Simulation summary

Compound & Symmetry & System & Theory & Remark & Result \\
\hline
CdGaCuPt & F$\bar{4}$3m & - & MACE-MPA-0 (machine-learned potential) & - & elastic constant C$_{11}$ 102.8 GPa; elastic constant C$_{12}$ 118.9 GPa; elastic constant C$_{44}$ -6.72 GPa \\
Co$_{3}$Mo$_{2}$ & R$\bar{3}$m & - & PET-OMat-S (machine-learned potential) & - & elastic constant C$_{11}$ 299.4 GPa; elastic constant C$_{12}$ 162.2 GPa; elastic constant C$_{13}$ 141.0 GPa; elastic constant C$_{33}$ 308.7 GPa; elastic constant C$_{44}$ 10.02 GPa \\
Cd$_{2}$ZnTi & P4/mmm & - & HSE06 & doubtful: differences from other cells or methods may come from unequal k-meshes, smearings or other settings & elastic constant C$_{11}$ 96.64 GPa; elastic constant C$_{12}$ 103.7 GPa; elastic constant C$_{13}$ 66.84 GPa; elastic constant C$_{33}$ 124.5 GPa; elastic constant C$_{44}$ 53.80 GPa \\
BaCu4Sb2 & R-3m & - & PET-MAD-S 1.6 (machine-learned potential) & - & elastic constant C$_{11}$ 75.23 GPa; elastic constant C$_{12}$ 92.59 GPa; elastic constant C$_{13}$ 39.74 GPa; elastic constant C$_{33}$ 112.7 GPa; elastic constant C$_{44}$ -541.7 GPa \\
Zn$_{3}$CaSe$_{3}$Te & R3m & - & PBEsol & doubtful: the cell is unstable against strain in DFT & elastic constant C$_{11}$ 61.73 GPa; elastic constant C$_{12}$ 48.64 GPa; elastic constant C$_{13}$ 31.94 GPa; elastic constant C$_{33}$ 97.83 GPa; elastic constant C$_{44}$ -72.90 GPa \\
Nb7Ti & I4/mmm & - & PET-OMat-S (machine-learned potential) & - & elastic constant C$_{11}$ 172.6 GPa; elastic constant C$_{12}$ 167.7 GPa; elastic constant C$_{13}$ 134.9 GPa; elastic constant C$_{33}$ 205.3 GPa; elastic constant C$_{44}$ -3.08 GPa \\
NiFe$_{2}$Si & P4/mmm & - & PET-OMat-S (machine-learned potential) & - & elastic constant C$_{11}$ 212.2 GPa; elastic constant C$_{12}$ 227.4 GPa; elastic constant C$_{13}$ 109.3 GPa; elastic constant C$_{33}$ 290.8 GPa; elastic constant C$_{44}$ 100.2 GPa \\
Ag$_{4}$Mo & I4/mmm & - & PET-MAD-S 1.6 (machine-learned potential) & - & elastic constant C$_{11}$ 231.9 GPa; elastic constant C$_{12}$ 65.28 GPa; elastic constant C$_{13}$ 88.16 GPa; elastic constant C$_{33}$ 119.4 GPa; elastic constant C$_{44}$ 33.84 GPa \\
NbAg7 & Fm-3m & - & HISS & doubtful: the cells may be in different spin or electronic states, so their differences needn't come from the stated change & elastic constant C$_{11}$ 111.0 GPa; elastic constant C$_{12}$ 95.42 GPa; elastic constant C$_{44}$ -11.99 GPa \\
CuTaF6 & P42/mcm & on the lattice of NaTaF6 & r2SCAN & - & elastic constant C$_{11}$ 53.62 GPa; elastic constant C$_{12}$ 14.93 GPa; elastic constant C$_{13}$ 15.15 GPa; elastic constant C$_{33}$ 45.51 GPa; elastic constant C$_{44}$ -7.06 GPa \\
plutonium monoselenide & Pm$\bar{3}$m & - & HSE06 & doubtful & elastic constant C$_{11}$ 51.88 GPa; elastic constant C$_{12}$ 74.82 GPa; elastic constant C$_{44}$ 26.82 GPa \\
AlPt$_{2}$SrGe & P4/nmm & - & PET-OMAD-S (machine-learned potential) & - & elastic constant C$_{11}$ 134.7 GPa; elastic constant C$_{12}$ 61.71 GPa; elastic constant C$_{13}$ 97.38 GPa; elastic constant C$_{33}$ 151.3 GPa; elastic constant C$_{44}$ 46.23 GPa \\